{"formula": "a-InGaZnO4 (cooling rate 270 K/ps)", "case": "O atom (bonded to 1 In, 1 Ga and 1 Zn; 3.49 Å from the defect) at an O vacancy holding one H (charge -1; as H on metal; the missing O was bonded to 2 In, 1 Ga and 1 Zn; nearest metals In at 1.9 Å, Ga at 1.9 Å, Zn at 2.0 Å, In at 2.7 Å and Ga at 3.6 Å)", "xc": "r²SCAN", "remark": "not checked against measurements; a learned potential made the glass; it may ionize in a larger cell; metals trap two of the electrons, and in HSE06 such forms are almost never as stable as charge +1; without the cell's charged background, about 0.2 eV higher per unit of positive charge; with the core hole its sign may differ", "initial-state O 1s binding-energy shift (relative to its element's mean in the defect-free film) [eV]": -0.07, "initial-state O 1s binding-energy shift (relative to the same atom without the defect) [eV]": 0.02}